DFT results

In3Pt2MgBa2 [Cm] by r2SCAN -> interband ε2 (3 eV) 12, interband ε2 (5 eV) 4.3